Q: What does LDA give for ordered GaSb0.25P0.75 (P-43m, no. 215)?
A: The energy of mixing ΔE_mix (reference states: GaSb and GaP, both in space group F-43m) is 58.65 meV per atom.

Q: What does optB88-vdW give for Ga2SbP (P-4m2)?
A: The energy of mixing ΔE_mix (reference states: GaSb and GaP, both in space group F-43m) is 70.23 meV per atom.